First-principles data

compound, symmetry, experiment, method, result
tetragonal HfNi7P2, I4/mmm, -, DFT-r2SCAN, formation energy from the elements -0.52 eV/atom
tetragonal Ti2NbP2, P4/mbm, -, DFT-r2SCAN, elastic constant C11 285 GPa; elastic constant C12 81.9 GPa; elastic constant C13 123 GPa; elastic constant C33 266 GPa; elastic constant C44 104 GPa; elastic constant C66 95.3 GPa
orthorhombic ordered CuTe0.25Se0.75, Pmn21, -, DFT-r2SCAN, Cu 3d partial density of states at the Fermi level per eV per Cu atom 0.46; Te 5s partial density of states at the Fermi level per eV per Te atom 0.012; Te 5p partial density of states at the Fermi level per eV per Te atom 1.14; Se 4p partial density of states at the Fermi level per eV per Se atom 0.79
orthorhombic Y3NS3, Pnma, -, DFT-HSE06, computed band gap 2.35 eV
orthorhombic HfNb5, Cmmm, -, DFT-r2SCAN, width of the photon-energy range with hyperbolic dispersion 0.00 eV; average interband dielectric loss factor ε″ over the 800–2500 nm band 48
RhAuZn6, Fmmm, -, DFT-r2SCAN, Rh 4d partial density of states at the Fermi level per eV per Rh atom 0.50; Au 5d partial density of states at the Fermi level per eV per Au atom 0.069; Zn 3d partial density of states at the Fermi level per eV per Zn atom 0.009
monoclinic C12H28Cd3N30O2, C2, -, r2SCAN+rVV10, conduction-band effective mass 2.80 m_0
Ba4PI3, Cmmm, -, r2SCAN+rVV10, N(EF) with SOC 0.40 per eV per atom
tetragonal CrRh4IrGa2, P4/mmm, -, DFT-r2SCAN, magnetic moment per atom 0.00 μB/atom
Fe4AlGe, C2/m, -, DFT-r2SCAN, K0 152 GPa
tetragonal CeRh4B4, P42/nmc, -, DFT-r2SCAN, fractional change in magnetic moment per fractional change in volume 4.87; bulk modulus B 228 GPa
orthorhombic CoPS, Pbca, "CoPS (pyrite-type derivative, tetragonal): density = 5.08 g/cm³ (298 K, X-ray density)", DFT-r2SCAN, ΔE_hull 0.0 meV atom⁻¹; E_coh 4.30 eV/atom; theoretical density 5.07 g/cc
hexagonal UHg2, P6/mmm, -, DFT-r2SCAN, average QTAIM charge of U 1.21 e; average QTAIM charge of Hg -0.61 e
monoclinic Fe3Pt7, C2/m, -, DFT-r2SCAN, elastic constant C46 1.9 GPa
rhombohedral Ga2Al5, R-3m, -, DFT-r2SCAN, electronic density of states at the Fermi level N(EF) 0.39 per eV per atom
triclinic C16H10S2, P-1, -, DFT-HSE06, computed band gap 3.69 eV
trigonal Hf3InCN, P-3m1, -, DFT-r2SCAN, NN Hf–C separation 2.22 Å; NN Hf–N separation 2.26 Å; NN Hf–In separation 3.07 Å
rhombohedral NaTl4In3Br8, R-3m, -, r2SCAN+rVV10, formation energy from the elements -0.92 eV/atom
hexagonal UIrB3, P63/mmc, -, DFT-r2SCAN, U spin moment magnitude (with SOC) 1.11 μ_B; net μ_spin (SOC) 1.34 μB per formula unit
orthorhombic ordered Hf0.5Ti0.5Nb3, Cmmm, -, DFT-r2SCAN, elastic constant C44 43.8 GPa; elastic constant C55 19.2 GPa; elastic constant C66 26.8 GPa
cubic ZrRuRhGa, F-43m, -, DFT-r2SCAN, ε2 at 0.5 eV excluding the intraband (Drude) term 33; ε2 at 0.75 eV excluding the intraband (Drude) term 29; ε2 at 1 eV excluding the intraband (Drude) term 30; ε2 at 1.25 eV excluding the intraband (Drude) term 27; ε2 at 1.5 eV excluding the intraband (Drude) term 26; ε2 at 2 eV excluding the intraband (Drude) term 24
Ba3VO6, Cmc21, -, DFT-HSE06, computed min. direct gap 1.13 eV
monoclinic BiTeSe, C2/m, -, r2SCAN shifted to the HSE06 gap + spin-orbit coupling, long-wavelength refractive index 4.67; optical permittivity ε_opt 21.8; refractive index at a wavelength of 589 nm 4.47; long-wavelength birefringence 1.476; birefringence (λ = 589 nm) 0.572; direct optical absorption onset E_onset at 1 μm⁻¹ 0.55 eV
Sc5Pt2Ga5, C2/m, -, DFT-r2SCAN, N(EF) with SOC 0.48 per eV per atom
hexagonal HfFeSb, P-62m, -, DFT-r2SCAN, magnetic moment per atom 0.00 μB/atom
K3Y(BO3)2, P-3m1, -, r2SCAN shifted to the HSE06 gap, "direct optical absorption onset E_onset at 1 μm⁻¹ 5.86 eV; computed onset energy in excess of the band gap Eg 1.26 eV; direct optical absorption onset E_onset at 10 μm⁻¹ 7.22 eV; α at 589 nm (direct transitions only) 0.00 per μm; ideal solar cell efficiency η (thickness L = 0.5 μm, direct absorption) 0.0 %"
tetragonal Zr8Pt3Ag, P4/mmm, -, DFT-r2SCAN, mean atomic volume 20.3 Å^3/atom
hexagonal BaTaSe3, P63/mmc, -, r2SCAN+rVV10, unscreened free-electron (Drude) plasma energy 2.33 eV; unscreened plasma energy (minimum over polarisation directions) 1.61 eV; lowest volume plasmon energy Ep 1.19 eV; optical transparency window width ΔE above the plasmon 0.00 eV; solar energy absorption of an opaque layer 68 %; daylight transmission at 10 nm thickness 44 %
monoclinic Ba3ScP3, P21/c, -, DFT-HSE06, computed min. direct gap 2.07 eV; computed band gap with SOC 1.99 eV
orthorhombic Hg2SiO4, Fddd, -, r2SCAN+rVV10, formation energy from the elements -1.55 eV/atom
monoclinic Sr2BiPdO6, P21/c, -, DFT-r2SCAN, N(EF) with SOC 0.18 per eV per atom
orthorhombic CsNiPdF5, Imma, -, r2SCAN+U, elastic constant C44 38.3 GPa; elastic constant C55 4.8 GPa; elastic constant C66 12.1 GPa